[r²SCAN+rVV10] single Sc atom on unsupported 1H-phase MoSe2 monolayer with one Mo atom removed (remark: this method missed its lab check): binding energy at the most stable site, relative to the free atom (positive = bound) = 10.52 eV, lowest-energy-site energy with respect to bulk scandium = -6.32 eV, most favourable site energy, adatom on the perfect sheet taken as zero = -8.52 eV
[DFT (r2SCAN)] Mn substituting for Si at the coincidence interface of C54 TiSi2(001) with Si-terminated 3C-SiC(111), one solute atom in 0.59 nm², cells matched 3:7 at the surfaces, in-plane twist 10.7°, SiC strains 1.6% and 1%, abc setting ordered shortest to longest (remark: this method missed its lab check; an idealized interface, with no sites tried inside the SiC; includes a transfer of charge that parted faces wouldn't have): Rice-Wang strengthening energy per solute atom (positive = strengthening, negative = embrittling), solute remaining on the SiC surface = 1.24 eV, solute-induced change in the work of separation per unit area, with the solute left on the SiC fracture surface = 0.34 J m⁻²